First-principles data

PBEsol gives the band of the N-H stretch of weakly hydrogen-bonded NH bonded to two Si (one mode per cell) at the reacting site before the step N-H* + Ru(EtCp)(dmpd) → N-Ru(EtCp)* + Hdmpd (dmpd = 2,4-dimethylpentadienyl) on (0001)-oriented β-Si₃N₄ with 6.0 NH₂ and 6.0 NH surface species per nm² (1.5 nm² supercell) a mean length of the stretching bonds of 1.040 Å.